| crystal | space group | case | method | remark | result |
|---|---|---|---|---|---|
| Co$_{4}$NbSc | F-43m, cubic | - | r²SCAN+rVV10 | - | density of states within about 0.4 eV of the Fermi level 1.200 states/eV per atom |
| Pd$_{3}$PtSr$_{2}$Si$_{4}$ | C222, orthorhombic | neutral nitrogen interstitial, supercell size: 30 atoms | PBEsol | - | density of states within about 0.4 eV of the Fermi level 0.413 states/eV per atom |
| Ni$_{14}$FeMo | P4/mmm, tetragonal | neutral missing nickel atom (site 5 of 5), supercell size: 32 atoms | r2SCAN | - | density of states within about 0.4 eV of the Fermi level 0.986 states/eV per atom; spin polarisation near the Fermi level -54.28 %; net spin moment of the cell 21.61 μB; largest spin moment on one atom 3.328 μB |
| Cr$_{2}$Mo$_{3}$N$_{5}$ | P-6m2, hexagonal | - | LDA | - | density of states within about 0.4 eV of the Fermi level 0.643 states/eV per atom |
| Cu$_{3}$AsS$_{4}$ | I-42m, tetragonal | germanium incorporated on the arsenic sublattice, 1 in every 4 substituted | r2SCAN | - | density of states within about 0.4 eV of the Fermi level 0.315 states/eV per atom |
| Al$_{8}$Ga$_{6}$Ba$_{4}$SiGe | I-42m, tetragonal | - | HSE06 | doubtful | density of states within about 0.4 eV of the Fermi level 0.174 states/eV per atom |
| Ga$_{4}$PdIr$_{2}$Ba | R-3m, rhombohedral | neutral missing gallium atom (13-fold site), supercell size: 32 atoms | SG4 | - | density of states within about 0.4 eV of the Fermi level 0.452 states/eV per atom |
| CuCoPtTi | P2$_{1}$/m, monoclinic | - | PBEsol | doubtful: the average over energy may be far from the value at the Fermi level itself, and can even change the other way | density of states within about 0.4 eV of the Fermi level 0.782 states/eV per atom |